Relaxed structures from a DFT study of Al(CH3)2Cl adsorbed on Al/Sc-terminated Al3Sc(111) precovered with 2.5 (MeCp) per nm²

They can include metastable forms and reference structures, such as a clean host or a free molecule. Learned potentials proposed many of the starting structures, and made any amorphous part.

A slab (Al85C32ClH41Sc28), relaxed in rev-vdW-DF2 with the first 56 atoms held:
187
Lattice="15.3199 0 0 -7.66 13.2674 0 0 0 30" pbc="T T F"
Sc 0 0 6
Al 7.66 0 6
Al 2.736 0.948 6
Al 10.396 0.948 6
Sc 5.471 1.895 6
Al 13.131 1.895 6
Al 0.547 2.843 6
Al 8.207 2.843 6
Al 3.283 3.791 6
Sc 10.943 3.791 6
Al -1.641 4.738 6
Al 6.019 4.738 6
Sc 1.094 5.686 6
Al 8.754 5.686 6
Al -3.83 6.634 6
Al 3.83 6.634 6
Al -1.094 7.581 6
Sc 6.566 7.581 6
Al 1.641 8.529 6
Al 9.301 8.529 6
Sc -3.283 9.477 6
Al 4.377 9.477 6
Al -0.547 10.424 6
Al 7.113 10.424 6
Al -5.471 11.372 6
Sc 2.189 11.372 6
Al -2.736 12.32 6
Al 4.924 12.32 6
Al 6.019 0.316 8.364
Al 13.678 0.316 8.364
Al 1.094 1.264 8.364
Sc 8.754 1.264 8.364
Al 3.83 2.211 8.364
Al 11.49 2.211 8.364
Sc -1.094 3.159 8.364
Al 6.566 3.159 8.364
Al 1.641 4.107 8.364
Al 9.301 4.107 8.364
Sc 4.377 5.054 8.364
Al 12.037 5.054 8.364
Al -0.547 6.002 8.364
Al 7.113 6.002 8.364
Al 2.189 6.95 8.364
Sc 9.848 6.95 8.364
Al -2.736 7.897 8.364
Al 4.924 7.897 8.364
Sc 0 8.845 8.364
Al 7.66 8.845 8.364
Al -4.924 9.793 8.364
Al 2.736 9.793 8.364
Al -2.189 10.74 8.364
Sc 5.471 10.74 8.364
Al 0.547 11.688 8.364
Al 8.207 11.688 8.364
Sc -4.377 12.636 8.364
Al 3.283 12.636 8.364
Sc 12.054 0.621 10.693
Al 7.163 1.609 10.742
Sc 2.169 2.519 10.727
Al 4.886 3.497 10.729
Sc 7.633 4.43 10.701
Sc -2.175 6.327 10.69
Sc 3.277 8.217 10.703
Sc 8.778 10.101 10.741
Sc -1.067 12.038 10.724
Al 4.348 0.607 10.759
Al -0.582 1.635 10.775
Al 9.861 2.577 10.799
Al 10.408 5.341 10.784
Al 2.699 5.355 10.793
Al 5.478 6.338 10.81
Al 0.554 7.247 10.806
Al 8.192 7.245 10.813
Al -1.666 9.186 10.778
Al 6.033 9.155 10.847
Al 1.105 10.144 10.797
Al -3.813 11.055 10.827
Al 3.827 11.063 10.818
Al 6.549 11.96 10.768
Al -5.989 12.954 10.752
Al 1.672 12.99 10.844
Al 12.552 3.473 10.85
Al -0.02 4.426 10.854
Al -4.363 8.196 10.858
Sc -0.005 0.017 13.046
Sc 5.464 1.914 13.022
Al 3.807 6.558 13.011
Al -1.09 7.664 13.011
Al 1.595 8.595 13.036
Al 7.656 0.156 13.11
Al 10.433 1.179 13.091
Al 5.937 4.659 13.05
Al 8.894 5.601 13.109
Al 11.467 6.471 13.116
Al 9.264 8.399 13.074
Al 4.403 9.531 13.123
Al -0.569 10.374 13.063
Al -5.482 11.507 13.139
Al 5 12.306 13.106
Al 0.466 2.812 13.16
Al 3.319 3.785 13.175
Al -1.76 4.662 13.177
Al 7.114 10.449 13.22
Al -2.742 12.406 13.153
Al 2.727 0.967 13.297
Al 13.098 1.913 13.279
Al 8.232 2.872 13.262
Sc 2.165 11.453 13.528
Sc 1.051 5.711 13.601
Sc 6.528 7.499 13.632
Sc -3.341 9.512 13.576
Sc 10.919 3.803 14.462
H 6.825 4.861 15.508
H 8.038 0.042 15.605
C 6.621 5.928 15.591
H 4.402 5.958 15.573
C 5.329 6.513 15.64
H 9.839 8.191 15.584
C -4.581 8.798 15.615
C 1.15 12.54 15.556
C 2.555 12.776 15.64
H 10.696 0.481 15.667
C 0.601 7.042 15.705
H 0.241 8.066 15.67
C -4.536 10.218 15.727
C 0.947 11.143 15.72
C -0.202 5.875 15.806
C 1.96 6.641 15.76
H -2.954 7.266 15.793
H 2.813 7.312 15.787
C -3.254 8.309 15.754
H 5.152 10.578 15.818
H -0.018 10.655 15.798
H -5.399 10.881 15.792
H -0.685 3.047 15.921
C 1.988 5.227 15.921
H -1.287 5.857 15.855
C 7.564 6.948 15.903
C 2.213 10.528 15.896
C 3.213 11.543 15.888
C 0.655 4.748 15.974
C 5.482 7.887 15.951
C -2.407 9.427 15.964
H 7.46 10.266 16.048
C -3.189 10.612 15.969
H -3.402 12.762 16.05
H 2.869 4.608 16.086
H 8.624 6.781 16.063
C 6.868 8.16 16.145
H 4.673 8.587 16.138
H 2.379 9.478 16.125
H 5.21 12.309 16.148
H 1.024 2.631 16.189
H -1.352 9.363 16.215
H -1.72 12.201 16.175
H 12.933 1.327 16.267
C 4.631 11.393 16.335
C 0.244 3.376 16.408
C -2.757 11.964 16.448
C 9.594 4.164 16.522
H 8.549 4.441 16.456
C 10.086 2.839 16.63
C 10.699 5.048 16.591
H 10.66 6.133 16.584
H 9.467 1.946 16.678
C 11.871 4.261 16.746
C 7.45 9.408 16.743
C 11.498 2.89 16.795
H -2.441 4.634 16.903
C 12.408 1.747 17.143
H 8.482 9.236 17.076
H 4.663 11.185 17.42
H 0.072 3.368 17.5
H 11.843 0.93 17.615
H 6.863 9.713 17.624
H -2.819 12.003 17.55
H 13.181 2.076 17.853
Cl 7.654 0.753 18.796
H 10.378 3.04 19.63
H 9.005 4.132 19.591
C 9.492 3.355 20.203
Al 8.274 1.868 20.511
H 9.828 3.822 21.141
H 6.435 1.216 22.167
C 7.535 1.262 22.211
H 7.879 0.241 22.442
H 7.818 1.911 23.052

A slab (Al85C32ClH41Sc28), relaxed in rev-vdW-DF2 with the first 56 atoms held:
187
Lattice="15.3199 0 0 -7.66 13.2674 0 0 0 30" pbc="T T F"
Sc 0 0 6
Al 7.66 0 6
Al 2.736 0.948 6
Al 10.396 0.948 6
Sc 5.471 1.895 6
Al 13.131 1.895 6
Al 0.547 2.843 6
Al 8.207 2.843 6
Al 3.283 3.791 6
Sc 10.943 3.791 6
Al -1.641 4.738 6
Al 6.019 4.738 6
Sc 1.094 5.686 6
Al 8.754 5.686 6
Al -3.83 6.634 6
Al 3.83 6.634 6
Al -1.094 7.581 6
Sc 6.566 7.581 6
Al 1.641 8.529 6
Al 9.301 8.529 6
Sc -3.283 9.477 6
Al 4.377 9.477 6
Al -0.547 10.424 6
Al 7.113 10.424 6
Al -5.471 11.372 6
Sc 2.189 11.372 6
Al -2.736 12.32 6
Al 4.924 12.32 6
Al 6.019 0.316 8.364
Al 13.678 0.316 8.364
Al 1.094 1.264 8.364
Sc 8.754 1.264 8.364
Al 3.83 2.211 8.364
Al 11.49 2.211 8.364
Sc -1.094 3.159 8.364
Al 6.566 3.159 8.364
Al 1.641 4.107 8.364
Al 9.301 4.107 8.364
Sc 4.377 5.054 8.364
Al 12.037 5.054 8.364
Al -0.547 6.002 8.364
Al 7.113 6.002 8.364
Al 2.189 6.95 8.364
Sc 9.848 6.95 8.364
Al -2.736 7.897 8.364
Al 4.924 7.897 8.364
Sc 0 8.845 8.364
Al 7.66 8.845 8.364
Al -4.924 9.793 8.364
Al 2.736 9.793 8.364
Al -2.189 10.74 8.364
Sc 5.471 10.74 8.364
Al 0.547 11.688 8.364
Al 8.207 11.688 8.364
Sc -4.377 12.636 8.364
Al 3.283 12.636 8.364
Sc 12.039 0.631 10.715
Sc 2.205 2.505 10.732
Sc 7.682 4.447 10.736
Sc -2.179 6.313 10.691
Al 8.256 7.286 10.74
Sc 3.269 8.223 10.726
Al 5.994 9.193 10.737
Sc 8.732 10.106 10.688
Sc -1.073 12.022 10.69
Al 4.405 0.613 10.835
Al -0.544 1.568 10.828
Al 7.103 1.591 10.809
Al 9.858 2.539 10.832
Al 4.943 3.466 10.828
Al 12.565 3.482 10.799
Al 0.029 4.445 10.812
Al 2.728 5.384 10.824
Al 5.434 6.283 10.765
Al -4.362 8.26 10.798
Al -1.672 9.188 10.833
Al 1.047 10.081 10.768
Al -3.83 11.029 10.777
Al 3.86 11.048 10.753
Al 6.569 12.017 10.82
Al -6.041 12.914 10.807
Al 1.636 12.998 10.756
Al 10.421 5.392 10.851
Al 0.532 7.271 10.866
Al 2.734 0.8 13.033
Al -1.616 4.696 13.039
Sc 6.567 7.604 13.019
Sc 2.18 11.375 13.041
Al 13.13 1.977 13.089
Al 8.193 2.766 13.088
Al 0.503 2.87 13.074
Al 3.329 3.868 13.094
Al 8.748 5.846 13.103
Al -3.805 6.841 13.09
Al -1.186 7.718 13.149
Al 1.58 8.625 13.148
Al 7.046 10.375 13.088
Al -5.373 11.284 13.132
Al -2.776 12.128 13.073
Al 0.081 13.263 13.122
Al 10.378 0.92 13.183
Al 6.017 4.795 13.177
Al 3.905 6.626 13.155
Al 4.373 9.489 13.245
Al 4.862 12.247 13.154
Al 9.319 8.561 13.255
Al -0.577 10.435 13.253
Sc 5.432 1.866 13.58
Sc 10.89 3.853 13.581
Sc 7.628 13.226 13.612
Sc 1.102 5.741 13.652
Sc -3.289 9.484 14.408
H 3.546 0.17 15.585
C 4.369 0.877 15.628
C 10.003 5.098 15.579
H 9.372 5.987 15.558
H -1.49 12.806 15.647
C 5.75 0.542 15.67
C 11.423 5.085 15.689
H -3.257 5.962 15.698
C 0.774 0.785 15.827
C 14.701 1.053 15.795
H -1.08 2.035 15.817
C 4.258 2.28 15.814
H 8.508 3.465 15.83
C 9.547 3.764 15.758
H -1.23 5.423 15.822
C -0.161 5.61 15.807
C 0.466 6.886 15.837
C 6.36 13.075 15.829
H 1.57 1.522 15.892
C 6.476 1.742 15.906
H 3.327 2.83 15.922
C 0.859 4.624 15.889
H -0.036 7.849 15.874
H 2.614 8.739 15.943
H 7.689 9.881 15.886
C 7.322 12.029 15.93
C -6.717 12.643 15.899
H 5.284 12.926 15.906
C 5.56 2.822 16.014
C 10.665 2.925 16.016
H 0.704 3.552 15.971
C 11.821 3.748 15.952
C 2.105 5.299 15.966
C 1.871 6.701 15.964
H 3.885 7.5 16.049
H -5.77 12.126 16.02
H 9.821 0.922 16.064
H 7.547 1.783 16.082
H 3.077 4.842 16.123
H 5.181 4.957 16.064
H -0.116 10.131 16.137
H 5.983 10.341 16.054
H 12.834 3.423 16.176
H 6.875 4.53 16.312
C 7.009 10.621 16.337
H 11.555 1.007 16.438
C 2.86 7.752 16.365
C 5.846 4.206 16.516
H 10.598 7.582 16.487
C -4.077 8.455 16.516
C -4.51 9.801 16.533
H -5.545 10.126 16.512
C 10.598 1.53 16.554
C -2.66 8.452 16.607
C -3.36 10.628 16.634
H -2.03 7.57 16.69
C -2.208 9.798 16.7
H -3.352 11.71 16.731
C -0.805 10.25 16.992
H -0.789 11.313 17.275
H 7.094 10.527 17.434
H 2.865 7.852 17.465
H 10.368 1.561 17.634
H 5.7 4.243 17.61
H -0.385 9.673 17.832
H 1.835 12.341 18.988
H 3.536 11.927 19.214
H 2.284 10.702 19.527
C 2.526 11.77 19.629
Al 2.446 12.398 21.478
Cl 10.277 1.233 21.74
H 2.056 10.255 22.855
C 2.237 11.315 23.084
H 3.139 11.375 23.713
H 1.402 11.68 23.701

A slab (Al84C30H35Sc28), relaxed in rev-vdW-DF2 with the first 56 atoms held:
177
Lattice="15.3199 0 0 -7.66 13.2674 0 0 0 27.5" pbc="T T F"
Sc 0 0 6
Al 7.66 0 6
Al 2.736 0.948 6
Al 10.396 0.948 6
Sc 5.471 1.895 6
Al 13.131 1.895 6
Al 0.547 2.843 6
Al 8.207 2.843 6
Al 3.283 3.791 6
Sc 10.943 3.791 6
Al -1.641 4.738 6
Al 6.019 4.738 6
Sc 1.094 5.686 6
Al 8.754 5.686 6
Al -3.83 6.634 6
Al 3.83 6.634 6
Al -1.094 7.581 6
Sc 6.566 7.581 6
Al 1.641 8.529 6
Al 9.301 8.529 6
Sc -3.283 9.477 6
Al 4.377 9.477 6
Al -0.547 10.424 6
Al 7.113 10.424 6
Al -5.471 11.372 6
Sc 2.189 11.372 6
Al -2.736 12.32 6
Al 4.924 12.32 6
Al 6.019 0.316 8.364
Al 13.678 0.316 8.364
Al 1.094 1.264 8.364
Sc 8.754 1.264 8.364
Al 3.83 2.211 8.364
Al 11.49 2.211 8.364
Sc -1.094 3.159 8.364
Al 6.566 3.159 8.364
Al 1.641 4.107 8.364
Al 9.301 4.107 8.364
Sc 4.377 5.054 8.364
Al 12.037 5.054 8.364
Al -0.547 6.002 8.364
Al 7.113 6.002 8.364
Al 2.189 6.95 8.364
Sc 9.848 6.95 8.364
Al -2.736 7.897 8.364
Al 4.924 7.897 8.364
Sc 0 8.845 8.364
Al 7.66 8.845 8.364
Al -4.924 9.793 8.364
Al 2.736 9.793 8.364
Al -2.189 10.74 8.364
Sc 5.471 10.74 8.364
Al 0.547 11.688 8.364
Al 8.207 11.688 8.364
Sc -4.377 12.636 8.364
Al 3.283 12.636 8.364
Sc 12.057 0.619 10.693
Al 7.17 1.607 10.745
Sc 2.172 2.521 10.724
Al 4.892 3.495 10.728
Sc 7.638 4.43 10.702
Sc -2.172 6.329 10.688
Sc 3.279 8.214 10.703
Sc 8.78 10.101 10.736
Sc -1.068 12.038 10.718
Al 4.35 0.609 10.756
Al -0.579 1.635 10.776
Al 9.865 2.577 10.799
Al 10.414 5.342 10.779
Al 2.705 5.356 10.797
Al 5.486 6.34 10.804
Al 0.558 7.248 10.804
Al 8.199 7.244 10.819
Al -1.659 9.188 10.783
Al 6.036 9.152 10.847
Al 1.109 10.148 10.791
Al -3.812 11.054 10.825
Al 3.832 11.059 10.822
Al 6.555 11.96 10.764
Al -5.984 12.953 10.755
Al 1.676 12.986 10.844
Al 12.557 3.475 10.855
Al -0.018 4.427 10.853
Al -4.357 8.199 10.852
Sc 0.002 0.016 13.048
Sc 5.472 1.911 13.023
Al 5.944 4.657 13.05
Al 3.834 6.564 13.011
Al -1.078 7.661 13.008
Al 1.601 8.609 13.033
Al 7.663 0.151 13.106
Al 10.439 1.181 13.086
Al 8.913 5.591 13.103
Al 11.476 6.476 13.114
Al 9.283 8.403 13.068
Al 4.417 9.515 13.13
Al -0.547 10.387 13.065
Al -5.478 11.5 13.142
Al 5.012 12.303 13.099
Al -2.743 12.408 13.141
Al 0.474 2.815 13.159
Al 3.329 3.781 13.164
Al -1.74 4.669 13.183
Al 7.12 10.445 13.215
Al 2.733 0.966 13.294
Al 13.109 1.913 13.274
Al 8.244 2.872 13.268
Sc 2.189 11.45 13.547
Sc 1.076 5.719 13.584
Sc 6.554 7.491 13.644
Sc -3.316 9.514 13.573
Sc 10.949 3.796 14.463
H 6.923 4.838 15.481
H 8.148 0.054 15.626
H 4.49 5.918 15.608
C 6.709 5.902 15.579
H 9.916 8.193 15.615
C -4.505 8.797 15.643
C 1.25 12.543 15.605
H 10.814 0.458 15.664
C 5.415 6.477 15.664
C 2.048 6.649 15.719
C 0.692 7.063 15.687
H 2.906 7.314 15.73
H 0.341 8.09 15.659
C -3.175 8.308 15.749
C 2.658 12.76 15.658
C -0.121 5.905 15.81
H -2.875 7.265 15.782
C -4.458 10.216 15.751
H 5.236 10.535 15.79
H -5.319 10.88 15.828
C 1.03 11.15 15.764
H -0.612 3.07 15.928
C 2.065 5.236 15.887
H -1.204 5.899 15.881
C 7.652 6.926 15.88
C -2.323 9.427 15.936
C 2.293 10.516 15.911
H 0.062 10.673 15.853
C 3.305 11.517 15.889
H 2.942 4.608 16.041
C 0.729 4.77 15.968
H 8.716 6.761 16.015
C 5.566 7.848 15.988
H 7.587 10.222 16.031
C -3.107 10.611 15.958
H 2.448 9.464 16.14
H -1.653 12.222 16.102
H 5.312 12.262 16.14
H -3.347 12.755 16.069
H 13.038 1.329 16.232
H 1.097 2.656 16.193
C 6.954 8.13 16.154
H 4.756 8.542 16.199
H -1.264 9.362 16.162
C 4.726 11.35 16.32
C 0.318 3.402 16.412
C -2.671 11.965 16.428
H 8.636 4.428 16.521
C 9.682 4.15 16.557
C 10.788 5.033 16.592
H 10.748 6.119 16.588
H 9.567 1.928 16.709
C 10.179 2.825 16.656
C 11.965 4.247 16.715
C 7.538 9.38 16.745
C 11.595 2.877 16.782
H -2.344 4.62 16.846
C 12.515 1.737 17.114
H 8.554 9.197 17.116
H 4.765 11.13 17.402
H 0.149 3.399 17.503
H -2.683 11.993 17.532
H 11.96 0.914 17.584
H 6.928 9.715 17.597
H 13.287 2.066 17.824
